When L12 Fe3Ni is calculated with PBEsol, the lattice constant a is 3.516 Å, the density is 8.641 g/cm³, the mean distance to the nearest neighbour is 2.486 Å and the shortest distance between two atoms is 2.486 Å.